First-principles data

When monoclinic potassium thallium sulfide KTlS(1 0 0) surface (#11) (16.7 Å thick layer) is calculated with GGA-PBEsol, the ionization potential (IP) is 3.36 eV. When monoclinic Ba<sub>2</sub>Zn<sub>2</sub>PAsO(0 1 0) surface (#8) (10.1 Å thick layer) is calculated with GAM, the ionization potential (IP) is 3.72 eV. When a two-dimensional (2D) nanosheet of orthorhombic magnesium tin oxide MgSn<sub>2</sub>O<sub>3</sub> (#59) (1L) is calculated with r²SCAN+D3(BJ), the ionization potential (IP) is 5.48 eV. When monoclinic In<sub>2</sub>Al<sub>2</sub>PSb<sub>3</sub>(0 1 0) surface (#8) (4.4 Å thick layer) is calculated with DFT-LDA, the ionization potential (IP) is 5.33 eV.